Computed values

compound & system & method & remark & total energy relative to the wurtzite structure [meV per formula unit] \\
\hline
cubic zinc-blende GaN with 4.17% of the cations substituted by Ca and 4.17% by Hf & cell and ions relaxed to zero stress, single Ga44Ca2Hf2N48 SQS cell & HSE06 on r2SCAN+rVV10 geometries & not checked against measurements & 39.6 \\
zinc blende GaN with Mg on 2.08% of the cation sites and O on 2.08% of the anion sites & stress-free, one quasi-random Ga47MgN47O cell & HSE06 on r2SCAN+rVV10 geometries & not checked against measurements & 20.6 \\
Gd-substituted Al0.67Sc0.33N in the zinc blende structure, with a Gd cation site fraction of 16.7% & cell and ions relaxed to zero stress, single Al24Sc16Gd8N48 SQS cell & r2SCAN+rVV10 & not checked against measurements & 146.5 \\
zinc blende GaN with Sc on 8.33% of the cation sites & stress-free, one quasi-random Ga44Sc4N48 cell & r2SCAN+rVV10 & not checked against measurements & 22.4 \\